Simulation summary

Calculations on the (010) surface of Y6GaTe5 (space group C2/m) (6.4 Å film) with HSE06 hybrid DFT (remark: doubtful: it includes the strain energy of another functional's geometry) yield an E_surf of 0.68 J m-2.
With DFT-LDA, we obtain for the (10-10) surface plane of YZrN2 (space group R-3m) (9.5-Å-thick slab) (remark: doubtful: it includes the strain energy of another functional's geometry) an E_surf of 3.07 J m-2.
Calculations on the (11-20) surface of Hf2C (space group R-3m) (8.1 Å film) with r2SCAN meta-GGA yield an E_surf of 2.92 J m-2.
Calculations on the (001) surface plane of Ti5Ir6Zn (space group Immm) (18.5-Å-thick slab) with r2SCAN meta-GGA yield an E_surf of 2.57 J m-2.
With TM, we obtain for the (100) surface plane of LaPtAuAl5 (space group Imm2) (8.3-Å-thick slab) (remark: doubtful: it includes the strain energy of another functional's geometry) an E_surf of 1.47 J m-2.
Calculations on the (110) surface plane of AgIn4 (space group I4/mmm) (4.6-Å-thick slab) with DFT (PBEsol) yield an E_surf of 0.59 J m-2.
Calculations on the (100) surface plane of Al6PAs5 (space group C2) (6.0-Å-thick slab) with vdW-DF-cx (remark: doubtful: it includes the strain energy of another functional's geometry) yield an E_surf of 1.00 J m-2.
With r²SCAN+rVV10, we obtain for the (101) surface plane of Ti4CoAg (space group P4/mmm) (11.3-Å-thick slab) (remark: doubtful: it includes the strain energy of another functional's geometry) an E_surf of 2.49 J m-2.
With DFT (PBEsol), we obtain for the (100) surface plane of Pd4Ni5 (space group I4/mmm) (7.8-Å-thick slab) an E_surf of 2.24 J m-2.
Calculations on the (11-20) surface plane of BaPt (space group P63/mmc) (10.0-Å-thick slab) with DFT (PBEsol) yield an E_surf of 0.70 J m-2.
With HISS, we obtain for the (311) surface of L12 PdCu3 (space group Pm-3m) (5.5 Å film) (remark: doubtful: it includes the strain energy of another functional's geometry) an E_surf of 1.56 J m-2.
With TM, we obtain for the (001) surface plane of Ba2SnTe3 (space group C2/c) (18.1-Å-thick slab) (remark: doubtful: it includes the strain energy of another functional's geometry) an E_surf of 0.36 J m-2.
With MACE-MPA-0 (machine-learned potential), we obtain for the (010) surface of BaLa5Sb6 (space group C2/m) (13.9 Å film) an E_surf of 0.89 J m-2.
With vdW-DF-cx, we obtain for the (010) surface plane of Ru2CoNiGe4 (space group Cm) (3.7-Å-thick slab) (remark: doubtful: it includes the strain energy of another functional's geometry) an E_surf of 1.75 J m-2.
With vdW-DF-C09, we obtain for the (10-11) surface plane of HfAuN (space group R-3m) (12.1-Å-thick slab) (remark: doubtful: it includes the strain energy of another functional's geometry) an E_surf of 1.72 J m-2.
Calculations on the (10-10) surface plane of Pd6InBi2 (space group P-62m) (13.0-Å-thick slab) with HSE06 hybrid DFT (remark: doubtful: it includes the strain energy of another functional's geometry) yield an E_surf of 0.97 J m-2.